Calculated properties

r²SCAN run on K2SrWO5 in P4/nmm finished: magnetization M = 0.00 μB per atom
r²SCAN run on TaFeGe in Amm2 finished: formation energy per atom = -0.27 eV atom⁻¹
HSE06+D3 run on VTcF6 in R-3 finished: maximum local magnetic moment = 2.19 Bohr magnetons, magnetisation μ0M = 0.00 T
r²SCAN run on ScCoAl in R-3m finished: magnetization M = 0.00 μB per atom